Calculated properties

formula, space group, system, theory, remark, result
MnO₆Sr₂W, #14, "+2.4% biaxial strain in the (100) plane, other dimensions held", HSE06, not the ground state, average distance from each atom to its closest neighbor 2.080 Å; shortest W nearest-neighbour distance 1.925 Å; longest W bond length in the first coordination shell 1.931 Å
HgSe₂Sn, #156, -, r²SCAN+rVV10, -, ΔE_f -0.19 eV atom⁻¹
C₂CrSc, #129, -, PET-OMat-S (machine-learned potential), -, incompressibility 196 GPa
C10H4F3NO2S, P21/c, at 6 GPa, HSE06+D3(BJ), -, theoretical minimum direct band gap 3.642 eV
Co3Zn2B2, Cmmm, spins ferromagnetic, HISS, doubtful: the cell isn't fully relaxed, cell volume per atom 10.2 Å³/atom
CdPbSeTe, #129, at 1 GPa, PBEsol, -, cell volume per atom 27.9 Å³/atom
AlGa₅P₂Sb₄, #5, -0.8% biaxial strain in the (001) plane, PBEsol, -, cell volume per atom 25.2 Å³/atom
Li2InICl2, I-42m, -, PBEsol, doubtful, directionally averaged hole effective mass (harmonic mean) 1.209 mₑ